Calculated properties

Crystal  Space group  Theory  Remark  Result  expt.
Cr2NiIr  P4/mmm  r²SCAN + SOC  -  magnetocrystalline anisotropy coefficient -6.58 MJ/m³; magnetic anisotropy ΔE -1.0 meV per magnetic atom  -
Sr2Pd4Al3  Cmce  r²SCAN  -  theoretical energy band gap 0.00 eV  -
Y2SnS4  C2/m  r²SCAN+rVV10 shifted to the HSE06 gap  -  long-wavelength refractive index 2.67; ion-clamped dielectric constant 7.10; n(589 nm) 3.09; zero-frequency electronic birefringence Δn(0) 0.148; birefringence (λ = 589 nm) 0.453; E_onset (direct absorption, α = 1/μm) 2.14 eV  -
RbBa(CO3)2  C2/c  r²SCAN  -  net magnetic moment μ 0.10 μ_B/atom  -
CrMnRu4Ga2  P4/mmm  r²SCAN  metallic, and in good metals electrons carry most of the heat  K/μ 1.87; P-wave velocity VP 6.11 km/s; shear wave velocity 3.41 km/s; average elastic wave velocity vm 3.80 km/s; θD 478 K; minimal lattice thermal conductivity (k_min) 1.3 W/mK  -
La3O3S  R-3  r²SCAN  -  in-plane (ab) electron effective mass 0.99 m0; me* along c 1.3 m0  -
Ac3GeSe2  Immm  r²SCAN+rVV10  -  interband ε2 at 0.5 eV 5.1; interband ε2 at 0.75 eV 1.5; interband ε2 at 1 eV 2.1; interband ε2 at 1.25 eV 4.6; interband ε2 at 1.5 eV 5.7; interband ε2 at 2 eV 5.4  -
C6H6Br3N  P21/m  HSE  -  theoretical lowest direct bandgap 4.52 eV; theoretical energy gap including spin-orbit interaction 4.51 eV  -
Sc2ZrGa4  I4/mmm  r²SCAN  -  reflectance (λ = 450 nm) 47 %; reflectance (λ = 550 nm) 43 %; reflectance (λ = 633 nm) 51 %; reflectance (λ = 650 nm) 51 %  -
Cs2Li2HfPo4  C222  r²SCAN+rVV10  -  average Bader volume per Cs atom 41.4 Å³; average Bader volume per Li atom 4.2 Å³; average Bader volume per Hf atom 19.0 Å³; average Bader volume per Po atom 60.6 Å³  -
CrPuO3  Pnma  r²SCAN+U  -  elastic shear modulus 96.8 GPa; modulus of elasticity 249 GPa; Poisson's ratio (μ) 0.29; crystal density 9.97 g/cc; inverse volume compressibility 195 GPa; elastic anisotropy index Aᵁ 0.15  density 9.727 g/cm³ (perovskite, from unit-cell volume)
K3Pu2ZrS6  C2/m  r²SCAN+rVV10  -  average Bader volume per K atom 20.6 Å³; average Bader volume per Pu atom 21.0 Å³; average Bader volume per Zr atom 13.5 Å³; average Bader volume per S atom 31.1 Å³  -
ZnGa4Sn  C2/m  r²SCAN  -  ρλ product along the least favorable axis 14.8 ×10⁻¹⁶ Ω m²  -
LiCmW2O8  P-1  HSE  -  theoretical energy band gap 4.64 eV  -
BaCaF  P4/nmm  HSE  -  theoretical energy band gap 0.00 eV  -
K2InVI6  R3  r²SCAN+U+rVV10  -  first-neighbor distance r(V–I) 2.88 Å; first-neighbor distance r(In–I) 3.08 Å; first-neighbor distance r(K–I) 3.43 Å  -
La3Sc4Ga4  Immm  r²SCAN  -  average net Bader charge per La atom 1.18 e; average net Bader charge per Sc atom 1.24 e; average net Bader charge per Ga atom -2.13 e  -
La3NiIn5  P-62m  r²SCAN  -  L* (CIELAB colour) 79; a* value 3; CIE b* -2; C* (CIELAB color) 4  -
Na4HgBr4  I4/m  r²SCAN+rVV10 shifted to the HSE06 gap  -  long-wavelength refractive index 1.73; ion-clamped dielectric constant 3.00; n(589 nm) 1.78; zero-frequency electronic birefringence Δn(0) 0.034; birefringence (λ = 589 nm) 0.042; Abbe number Vd 24  -
Bi2CoPdO6  P21/c  r²SCAN+U  -  Néel temperature 21 K; magnetic ordering temperature in the mean-field approximation 26 K; Weiss temperature -14 K; spin wave (SW) bandwidth WSW 5.7 meV; maximum spin-wave velocity 2.7 km/s; slowest magnon speed 1.6 km/s  -
Sc2B3C2  Cmmm  r²SCAN  -  interband ε2 at 3 eV 8.5; interband ε2 at 5 eV 5.6  -
NbIrSi  P21/m  r²SCAN  -  Nb 4d orbital occupancy per atom 4.3; EF-referenced center of mass of the occupied Nb 4d partial DOS -2.90 eV; Ir 5d orbital occupancy per atom 8.0; EF-referenced center of mass of the occupied Ir 5d partial DOS -3.78 eV; Si 3p orbital occupancy per atom 2.9; EF-referenced center of mass of the occupied Si 3p partial DOS -4.54 eV  -
Ba2Au6Ge  P-3m1  r²SCAN  -  Ba 5d projected DOS at the Fermi level (states/eV per Ba atom) 0.34; Au 5d projected DOS at the Fermi level (states/eV per Au atom) 0.062; Ge 4s projected DOS at the Fermi level (states/eV per Ge atom) 0.069; Ge 4p projected DOS at the Fermi level (states/eV per Ge atom) 0.46  -
Cs2TlIrCl6  Fm-3m  r²SCAN+rVV10 shifted to the HSE06 gap  -  long-wavelength refractive index 1.98; ion-clamped dielectric constant 3.92; n(589 nm) 2.06; Abbe number Vd 16; E_onset (direct absorption, α = 1/μm) 3.30 eV; theoretical absorption edge offset above Eg 0.13 eV  -